## MgCdHg₄S₆ (space group Cm, no. 8)
SCAN0 results
remark: doubtful: it includes the strain energy of another functional's geometry
mixing energy relative to CdHg₂S₃ and MgHg₂S₃ in the Cmc21 structure: 0.929 meV per atom